Q: What does r2SCAN+rVV10 give for a rearranged form of bare β-Si3N4(0001), after replacing 2 N by 3 O at 2.7 places per nm² (1.50 nm² cell) (remark: a rebuilt layer, which a real surface needn't reach; from a provisional projection)?
A: The mean ICOHP of the intact Si–N back bonds before modification, for surface Si bonded to 1 O of the added atoms is -7.81 eV and the avg. ICOHP (Si–N back bonds, intact), after modification, surface Si bound to 1 added O is -8.25 eV.

Q: What does r2SCAN+rVV10 give for AlN(10-10), with one NH2 on each top Al and one H on each top N, after replacing 2.2 NH2 per nm² by F (0.93 nm² cell) (remark: from a provisional projection)?
A: The mean ICOHP of the intact Al–N back bonds before modification, for surface Al bonded to 1 F of the added atoms is -5.41 eV and the avg. ICOHP (Al–N back bonds, intact), after modification, surface Al bound to 1 added F is -5.60 eV.

Task: estimate the r2SCAN+rVV10 result for GaN(0001) with every outermost Ga singly capped (OH:H₂O = 3:1), after adsorptive uptake of 3.8 HF nm⁻² (1.05 nm² cell) (remark: a rebuilt layer, which a real surface needn't reach; from a provisional projection; the polar slab has an unscreened field; the starting surface has a lower form).
Answer: mean ICOHP of the intact Ga–N back bonds before modification, for surface Ga bonded to 1 F of the added atoms -5.63 eV and avg. ICOHP (Ga–N back bonds, intact), after modification, surface Ga bound to 1 added F -5.83 eV

Task: estimate the r2SCAN+rVV10 result for initially unpassivated cubic TaN(100) with fluorine adsorbed to an areal density of 15.6 atoms/nm² (0.77 nm² cell) (remark: a rebuilt layer, which a real surface needn't reach; from a provisional projection; r2SCAN+rVV10's magnetism here may be an artefact; the slab may be too thin; the starting surface has a lower form).
Answer: mean Ta–N back-bond ICOHP on the unmodified surface (bonds that stay intact, surface Ta later lifted and bonded to 1 added F) -3.28 eV and average ICOHP of the intact Ta–N back bonds after modification for a lifted surface Ta atom bonded to 1 added F -3.86 eV